With r2SCAN+rVV10, we obtain for a CdGa₂SiAs₄(001) slab in #121 a surface energy per unit area of 0.95 J/m².
With r²SCAN, we obtain for the (01-12) surface of ScGa3S6 in P31 (remark: perhaps lowered by a distortion) a surface energy per unit area of 0.54 J/m².